{"compound": "Y2AuCd", "space_group": "No. 225", "method": "DFT (r2SCAN)", "remark": "without LO-TO splitting", "maximum zone-center phonon frequency (no LO-TO splitting) [cm^-1]": 148}
{"compound": "LaCu2As2", "space_group": "No. 164", "method": "MACE-MPA-0 (machine-learned potential)", "remark": "without LO-TO splitting", "maximum zone-center phonon frequency (no LO-TO splitting) [cm^-1]": 177}
{"compound": "Pt2PbGe2", "space_group": "No. 194", "method": "PET-MAD-S 1.6 (machine-learned potential)", "remark": "without LO-TO splitting", "maximum zone-center phonon frequency (no LO-TO splitting) [cm^-1]": 191}
{"compound": "SrMg2La", "space_group": "No. 225", "method": "WC", "remark": "without LO-TO splitting", "maximum zone-center phonon frequency (no LO-TO splitting) [cm^-1]": 189}